## rearranged PdI2⁺ → PdI + I⁺ (gas phase)
ωB97M-V//ωB97X-D3(BJ) results
remark: not checked against measurements; includes a large, rough spin-orbit shift
dissociation energy at 0 K: 3.22 eV